Computed values

| crystal | system | functional | remark | change in the electrostatic potential jump across the slab (upper minus lower vacuum) [V] |
|---|---|---|---|---|
| heterostructure of monolayer SnSe2 on polar monolayer CuBiP2Se6 | √3×√3 on 1×1 coincidence cells with 30° rotation, polar layer strained, dipole flipped from away from SnSe2 to toward it | HSE06-D3(BJ) on r2SCAN+rVV10 geometries | not checked against measurements | 0.528 |